According to MACE-MPA-0+D3(BJ) (machine-learned potential), Ba2In3GaO8 (space group P3) has a frequency of the lowest Γ-point optical mode (negative values denote imaginary frequencies) of -136.2 cm⁻¹. At the EAM (force field) level, Fe7Pt (space group P4/mmm) shows a frequency of the lowest Γ-point optical mode (negative values denote imaginary frequencies) of 108.2 cm⁻¹. According to SevenNet-l3i5 (machine-learned potential), MgNb2O6 (space group P-31m) has a frequency of the lowest Γ-point optical mode (negative values denote imaginary frequencies) of -105.7 cm⁻¹. According to MACE-MPA-0 (machine-learned potential), Ti4RuNiAl6 (space group Imm2) has a frequency of the lowest Γ-point optical mode (negative values denote imaginary frequencies) of 79.05 cm⁻¹. According to PET-OMat-S (machine-learned potential), Ti5TaPt6 (space group Cmmm) has a frequency of the lowest Γ-point optical mode (negative values denote imaginary frequencies) of 68.96 cm⁻¹. At the SevenNet-0 (machine-learned potential) level, SnTiCl6 (space group Fm-3m) shows a frequency of the lowest Γ-point optical mode (negative values denote imaginary frequencies) of -86.61 cm⁻¹. At the HSE06 level, NbAgGe2 (space group P4/nmm) shows a frequency of the lowest Γ-point optical mode (negative values denote imaginary frequencies) of 49.54 cm⁻¹. According to PET-OMat-S (machine-learned potential), TaTiMoPd (space group P4mm) has a frequency of the lowest Γ-point optical mode (negative values denote imaginary frequencies) of 105.7 cm⁻¹. According to PET-OMat-S (machine-learned potential), WCu8 (space group I4/mmm) has a frequency of the lowest Γ-point optical mode (negative values denote imaginary frequencies) of 91.35 cm⁻¹. At the PET-MAD-S 1.6 (machine-learned potential) level, Na2TlInCl4 (space group Imma) shows a frequency of the lowest Γ-point optical mode (negative values denote imaginary frequencies) of 30.82 cm⁻¹. According to PBEsol, Na2TlNbO4 (space group I-42m) (remark: doubtful: two programs disagree under PBEsol) has a frequency of the lowest Γ-point optical mode (negative values denote imaginary frequencies) of -37.73 cm⁻¹. According to PET-OMAD-S (machine-learned potential), ScPt7 (space group Fm-3m) has a frequency of the lowest Γ-point optical mode (negative values denote imaginary frequencies) of 91.69 cm⁻¹. According to SevenNet-0 (machine-learned potential), Hf6RhSn2 (space group P-62m) has a frequency of the lowest Γ-point optical mode (negative values denote imaginary frequencies) of 32.58 cm⁻¹. At the MEAM (force field) level, MnFeNi6 (space group P4/mmm) shows a frequency of the lowest Γ-point optical mode (negative values denote imaginary frequencies) of 78.08 cm⁻¹. According to PBEsol, K2In2S3Te (space group C2) has a frequency of the lowest Γ-point optical mode (negative values denote imaginary frequencies) of 41.08 cm⁻¹, an ε_∞ (isotropic average) of 4.999 and a long-wavelength index of refraction (isotropic average) of 2.236. According to PET-OMat-S (machine-learned potential), Hg2Be2SeTe3 (space group P3m1) has a frequency of the lowest Γ-point optical mode (negative values denote imaginary frequencies) of 21.70 cm⁻¹. At the PET-OMat-S (machine-learned potential) level, antiperovskite La3InN (space group Pm-3m) (+4.5% (001) biaxial strain) shows a frequency of the lowest Γ-point optical mode (negative values denote imaginary frequencies) of 66.48 cm⁻¹. At the PET-OMat-S (machine-learned potential) level, MnPt2Ni3 (space group Pmmm) shows a frequency of the lowest Γ-point optical mode (negative values denote imaginary frequencies) of 62.59 cm⁻¹. According to PBEsol, SrCu3 (space group R-3m) has a frequency of the lowest Γ-point optical mode (negative values denote imaginary frequencies) of 68.21 cm⁻¹. At the PET-OMat-S (machine-learned potential) level, RuNi3SiGe (space group P-6m2) shows a frequency of the lowest Γ-point optical mode (negative values denote imaginary frequencies) of -45.90 cm⁻¹. According to PBEsol, Ba2ZnWO6 (space group Fm-3m) has a frequency of the lowest Γ-point optical mode (negative values denote imaginary frequencies) of 102.0 cm⁻¹. At the PBEsol level, Au3PS4 (space group I-42m) shows a frequency of the lowest Γ-point optical mode (negative values denote imaginary frequencies) of -36.63 cm⁻¹. At the r2SCAN level, MnFeCo4Ga2 (space group P4/mmm) shows a frequency of the lowest Γ-point optical mode (negative values denote imaginary frequencies) of 125.2 cm⁻¹. According to PBEsol, NaRhS2 (space group R3m) has a frequency of the lowest Γ-point optical mode (negative values denote imaginary frequencies) of 115.2 cm⁻¹. At the PET-MAD-S 1.6 (machine-learned potential) level, CdHgSTe (space group P3m1) (+0.5% (11-20) biaxial strain) shows a frequency of the lowest Γ-point optical mode (negative values denote imaginary frequencies) of 27.52 cm⁻¹. At the MACE-MPA-0 (machine-learned potential) level, Co2NiCuAl4 (space group Pmm2) shows a frequency of the lowest Γ-point optical mode (negative values denote imaginary frequencies) of 69.65 cm⁻¹. According to SevenNet-0 (machine-learned potential), SrMnHgGa2 (space group P4/mmm) has a frequency of the lowest Γ-point optical mode (negative values denote imaginary frequencies) of -46.05 cm⁻¹. According to PBEsol, CaSnBi2O8 (space group Cmmm) has a frequency of the lowest Γ-point optical mode (negative values denote imaginary frequencies) of 58.02 cm⁻¹. As measured, unstrained La2Si2O7 (phase not stated) has a refractive index of 1.762 (at 589 nm, greatest principal value). According to r2SCAN, H-type La2Si2O7 (-1.5% uniaxial strain parallel to [010]) has a frequency of the lowest Γ-point optical mode (negative values denote imaginary frequencies) of 52.42 cm⁻¹, an ε_∞ (isotropic average) of 3.475 and a long-wavelength index of refraction (isotropic average) of 1.864. At the MEAM (force field) level, FeCo7 (space group Cmmm) shows a frequency of the lowest Γ-point optical mode (negative values denote imaginary frequencies) of 127.7 cm⁻¹. According to PET-OMat-S (machine-learned potential), Au3AgSn3 (space group Cm) has a frequency of the lowest Γ-point optical mode (negative values denote imaginary frequencies) of 32.10 cm⁻¹. At the PET-OMat-S (machine-learned potential) level, GdNiGe (space group P63/mmc) (remark: doubtful: it relaxed to a cell whose proportions differ from the given one's by over 8%) shows a frequency of the lowest Γ-point optical mode (negative values denote imaginary frequencies) of 38.08 cm⁻¹.